Simulation summary

tetragonal Ni4Pt4Co [I4/mmm, No. 139], (100) surface, 15.8 Å film; DFT-HSE06; theoretical energy gap: 0.00 eV
Nb8W2Mo [C2/m]; DFT-PBEsol; DOS near E_F (about ±0.4 eV): 1.005 states/eV per atom